low-density amorphous structure of InGaZnO4 at 5.24 grams per cubic centimetre, O atom (neighbours Zn at 2.07 Å (which has 4 O), Zn at 2.07 Å (4 O), In at 2.09 Å (4 O), In at 2.21 Å (5 O); 2.73 Å from the defect) at an O vacancy (charge +2; the missing O was bonded to 2 In, 1 Ga and 1 Zn; nearest metals Zn at 1.9 Å, Ga at 2.0 Å, In at 2.3 Å, In at 3.1 Å and In at 3.6 Å), 1 eV broadening, energy scale calibrated to ZnO's measured peak
functional: LAK with a full core hole on r²SCAN geometries
remark: such values missed their lab check; a learned potential made the glass; includes a lasting rearrangement of the glass
onset of the O K-edge absorption (where the cross-section reaches 0.25 Mb): 531.24 eV
centroid of the O K-edge absorption (over 528 to 548 eV): 538.53 eV
peak energy of the O K-edge absorption (1st of 4 peaks): 533.2 eV
peak energy of the O K-edge absorption (2nd of 4 peaks): 539.7 eV
peak energy of the O K-edge absorption (3rd of 4 peaks): 542.3 eV
peak energy of the O K-edge absorption (4th of 4 peaks): 545.7 eV

amorphous In-Ga oxide (In:Ga = 1:2), O atom (neighbours Ga at 1.80 Å (which has 4 O), In at 2.02 Å (6 O), In at 2.22 Å (7 O)), defect-free, quenched sample 7, 1 eV broadening, energy scale calibrated to ZnO's measured peak
functional: LAK with a full core hole on r²SCAN geometries
remark: such values missed their lab check; a learned potential made the glass
onset of the O K-edge absorption (where the cross-section reaches 0.25 Mb): 531.73 eV
centroid of the O K-edge absorption (over 528 to 548 eV): 538.74 eV
peak energy of the O K-edge absorption (1st of 3 peaks): 533.1 eV
peak energy of the O K-edge absorption (2nd of 3 peaks): 535.4 eV
peak energy of the O K-edge absorption (3rd of 3 peaks): 540.0 eV